NaYTe4 in P4/nbm was studied in r2SCAN, where its bulk modulus B$_0$ equals 31 GPa.

tetragonal Ga$_3$CoHoGe in I4mm was studied in PBEsol, where its bulk modulus B$_0$ equals 102 GPa.